First-principles data

According to SG4, orthorhombic LaLuO3 has a lowest zone-center optical phonon frequency (negative if imaginary) of 69.60 1/cm. According to r²SCAN, rhombohedral TiMo2Si2C5 (R3m) has a lowest zone-center optical phonon frequency (negative if imaginary) of 59.96 1/cm.